{"formula": "Ti-V-Rh compound Ti5VRh6", "sg": "#123", "case": "(1 0 2) slab", "xc": "r²SCAN", "surface energy [J/m²]": 2.20}
{"formula": "Sr2VCl6", "sg": "P21/c", "case": "(10-2) surface", "xc": "r²SCAN", "surface energy [J/m²]": 0.23}
{"formula": "scandium sulfide Sc6S5", "sg": "#12", "case": "(1 3 1) slab", "xc": "r²SCAN", "surface energy [J/m²]": 0.70}
{"formula": "ordered W0.5Mo0.5", "sg": "#65", "case": "(1 1 0) slab", "xc": "r²SCAN", "surface energy [J/m²]": 3.45}
{"formula": "BiMg2O2(AsO4)", "sg": "Cmcm", "case": "(130) surface", "xc": "r²SCAN", "remark": "may be polar", "surface energy [J/m²]": 1.12}
{"formula": "bismuth copper indium oxide Bi12CuIn3O28", "sg": "#5", "case": "(1 1 -1) slab", "xc": "r²SCAN", "surface energy [J/m²]": 0.63}
{"formula": "bismuth scandium selenide BiScSe3", "sg": "#11", "case": "(1 0 -2) slab", "xc": "r²SCAN", "surface energy [J/m²]": 0.30}
{"formula": "TmYPd", "sg": "Pnma", "case": "(012) surface", "xc": "r²SCAN", "surface energy [J/m²]": 1.23}
{"formula": "Li3Cu8", "sg": "P-1", "case": "(011) surface", "xc": "r²SCAN", "surface energy [J/m²]": 1.26}
{"formula": "lithium calcium antimonide LiCaSb", "sg": "#62", "case": "(1 0 0) slab", "xc": "r²SCAN+rVV10", "surface energy [J/m²]": 0.89}
{"formula": "gadolinium arsenide Gd4As3", "sg": "#220", "case": "(3 1 0) slab", "xc": "r²SCAN+rVV10", "surface energy [J/m²]": 1.21}
{"formula": "Ti3W", "sg": "P21/m", "case": "(10-1) surface", "xc": "r²SCAN", "surface energy [J/m²]": 1.89}
{"formula": "Mg-Rh-Zn compound Mg2RhZn3", "sg": "#166", "case": "(02-21) slab", "xc": "r²SCAN", "surface energy [J/m²]": 1.32}
{"formula": "zirconium germanide Zr3Ge2", "sg": "#127", "case": "(1 0 0) slab", "xc": "r²SCAN+rVV10", "surface energy [J/m²]": 2.16}
{"formula": "strontium copper silver phosphide Sr17Cu18AgP18", "sg": "#5", "case": "(2 0 1) slab", "xc": "r²SCAN", "surface energy [J/m²]": 0.98}
{"formula": "Mg4Zn12TeS15", "sg": "#160", "case": "(21-31) slab", "xc": "r²SCAN", "surface energy [J/m²]": 0.76}